We ran r²SCAN+rVV10 on the etch step (*O)2SiF2 + HF(g) + NH3(g) → (*O)SiF3 + *OH + NH3(g) (HF breaking the Si-O back bond, with NH3 as the proton's relay) on α-quartz SiO₂(0001) with a surface F density of 9.7 nm⁻² (1.44 nm² supercell) (remark: not checked against measurements; a better way to the gas may need less) and found that its desorption energy of the gas-phase product is 0.78 eV.